[DFT-r2SCAN] UH2O4 (Cmce), +3% biaxial strain in (100), no Poisson relaxation: average electron effective mass = 4.85 mₑ
[mBEEF] intermetallic WTaCo3Ir (R3m) (remark: doubtful: it includes the strain energy of another functional's geometry): enthalpy of formation = -0.08 eV per atom